{"compound": "Cd₂Mg₂Se₃Te", "space_group": "Cm", "method": "PBE+D3(BJ)", "volume [Å3/atom]": 28.6}
{"compound": "MnZnTe2", "space_group": "R3m", "method": "DFT-LDA", "remark": "not the ground state", "volume [Å3/atom]": 27.8}
{"compound": "In₆LaLi", "space_group": "P4/mmm", "system": "+2% axial strain in the [110] direction", "method": "MACE-MPA-0 (machine-learned potential)", "volume [Å3/atom]": 25.8}
{"compound": "HfZrSn₂O₆", "space_group": "R3m", "method": "GGA-PBEsol", "volume [Å3/atom]": 14.3}
{"compound": "PbSi₇", "space_group": "R3m", "method": "r²SCAN", "volume [Å3/atom]": 22.2}
{"compound": "SnGe", "space_group": "R3̄m", "system": "ε_biax = -3% in the (112̄0) plane", "method": "r²SCAN", "volume [Å3/atom]": 28.1}
{"compound": "Cs2CdTe2O6", "space_group": "R-3m", "method": "SevenNet-0+D3(BJ) (machine-learned potential)", "volume [Å3/atom]": 20.2}
{"compound": "NiCoGeSi", "space_group": "P2₁", "system": "+3% axial strain in the [010] direction", "method": "GGA-PBEsol", "volume [Å3/atom]": 11.6}
{"compound": "BiNi₂AgO₄", "space_group": "C2/m", "method": "PBE+U", "volume [Å3/atom]": 15.4}
{"compound": "Mn₂Sr₂BaO₅", "space_group": "Immm", "method": "PBE+U", "volume [Å3/atom]": 16.1}
{"compound": "Cd₅SSe₂Te₂", "space_group": "Imm2", "method": "Stillinger-Weber (force field)", "volume [Å3/atom]": 29.5}
{"compound": "Ca5ZnO6", "space_group": "P2/m", "method": "GGA-PBE", "volume [Å3/atom]": 13.5}